crystal & symmetry & case & theory & average volume per atom [Å^3/atom] \\
\hline
Co$_2$PI & P$\bar{6}$m2 & at a pressure of 15 GPa & SevenNet-0 (machine-learned potential) & 14.6 \\
In4NAs3 & R3m & +2.4% biaxial strain in the (10-10) plane & PET-OMAD-S (machine-learned potential) & 25.5 \\
P4SeS5 & Cm & at 2 GPa & LDA & 17.3 \\
MnCdZn$_2$O$_4$ & P3m1 & - & PET-OMat-S (machine-learned potential) & 14.0 \\